SiMe2Cl2 adsorbed on bare NiSi(010), in the setting Pnma, whose b is the shortest axis, coverage 0.89 × 10¹⁴ cm⁻², molecular state by r2SCAN+rVV10 (remark: the thin slab distorts; the surface is metastable, as it has a lower form; at best metastable, as a reacted form is lower in r2SCAN+rVV10) => shortest Cl_ads–Ni_surf bond distance 2.48 Å, largest change in Si-Cl bond length on adsorption 0.036 Å